Computed values

DD-PBE0 predicts that missing oxygen atom in amorphous In-Ga-Zn oxide with In, Ga and Zn in the atomic ratio 1:1:4 (156-atom sample no. 3, Fermi level at the conduction band minimum, against ½O2) (remark: a learned potential made the glass; not checked against measurements) has a formation energy at the most stable site in charge state +2 of 3.20 eV and a formation energy at the most stable site in charge state 0 of 2.42 eV.

HSE06 (relaxed in HSE06) gives low-density a-InGaZnO$_4$ containing one V_O, ρ = 4.75 g cm⁻³ (168-atom sample no. 1, Fermi level at the conduction band minimum, against ½O2) (remark: a learned potential made the glass; not checked against measurements) a formation energy at the most stable site in charge state +2 of 2.93 eV and a formation energy at the most stable site in charge state 0 of 2.33 eV.

DD-PBE0 predicts that H_i in a-In-Ga-Zn-O (In:Ga:Zn = 1:4:1) (174-atom sample no. 8, Fermi level at the conduction band minimum, against ½H2) (remark: a learned potential made the glass; not checked against measurements; includes a lasting rearrangement of the glass) has a minimum E$_{form}$ over sites (q = -1, hydroxyl next to 2 trapped electrons) of -0.64 eV.

DFT (r2SCAN) predicts that interstitial H in amorphous In-Ga-Zn oxide (In:Ga:Zn = 2:1:2) (161-atom sample no. 5, Fermi level at the conduction band minimum, against ½H2) (remark: a learned potential made the glass; not checked against measurements; the trap may ionise in a larger cell; includes a lasting rearrangement of the glass) has a minimum E$_{form}$ over sites (q = -1, hydroxyl next to 2 trapped electrons) of 0.68 eV.

hybrid DFT (HSE06) predicts that V_O in a-Ga$_2$O$_3$ (180-atom sample no. 7, Fermi level at the conduction band minimum, against ½O2) (remark: a learned potential made the glass; not checked against measurements; corrected for the glass's own relaxation) has a formation energy at the most stable site in charge state 0 of 2.65 eV.

hybrid DFT (HSE06) gives H_i in a-In-Ga-Zn-O (In:Ga:Zn = 1:1:2) (162-atom sample no. 8, Fermi level at the conduction band minimum, against ½H2) (remark: a learned potential made the glass; not checked against measurements) a formation energy at the most stable site in charge state +1 of -0.86 eV and a formation energy E$_f$ at the most favorable site for charge -1, with the -1 state restricted to the hydride of 0.65 eV.

HSE06 (relaxed in HSE06) predicts that missing oxygen atom in amorphous In-Ga-Zn oxide with In, Ga and Zn in the atomic ratio 2:3:1 (174-atom sample no. 8, Fermi level at the conduction band minimum, against ½O2) (remark: a learned potential made the glass; not checked against measurements; corrected for the glass's own relaxation) has a formation energy at the most stable site in charge state +2 of 2.29 eV.

hybrid DFT (HSE06) predicts that H_i defect in amorphous Ga-Zn oxide, cation ratio Ga:Zn = 2:1 (168-atom sample no. 5, Fermi level at the conduction band minimum, against ½H2) (remark: a learned potential made the glass; not checked against measurements) has a formation energy at the most stable site in charge state +1 of -0.14 eV and a formation energy E$_f$ at the most favorable site for charge -1, with the -1 state restricted to the hydride of -0.68 eV.

HSE06 (relaxed in HSE06) predicts that H_i defect in amorphous In-Ga oxide, cation ratio In:Ga = 1:2 (180-atom sample no. 1, Fermi level at the conduction band minimum, against ½H2) (remark: a learned potential made the glass; not checked against measurements; includes a lasting rearrangement of the glass) has a minimum E$_{form}$ over sites (q = -1, hydroxyl next to 2 trapped electrons) of -0.26 eV.

HISS gives O vacancy in amorphous Ga–Zn–O with a cation ratio Ga:Zn of 1:5 (150-atom sample no. 6, Fermi level at the conduction band minimum, against ½O2) (remark: a learned potential made the glass; not checked against measurements) a formation energy at the most stable site in charge state 0 of 3.11 eV.

DFT (r2SCAN) predicts that interstitial H in amorphous In-Ga-Zn oxide (In:Ga:Zn = 5:1:3) (168-atom sample no. 6, Fermi level at the conduction band minimum, against ½H2) (remark: a learned potential made the glass; not checked against measurements; the trap may ionise in a larger cell) has a minimum E$_{form}$ over sites (q = -1, hydroxyl next to 2 trapped electrons) of 0.52 eV.

DFT (r2SCAN) predicts that H_i in a-In-Ga-Zn-O (In:Ga:Zn = 4:1:1) (174-atom sample no. 5, Fermi level at the conduction band minimum, against ½H2) (remark: a learned potential made the glass; not checked against measurements; corrected for the glass's own relaxation) has a formation energy at the most stable site in charge state +1 of -1.50 eV.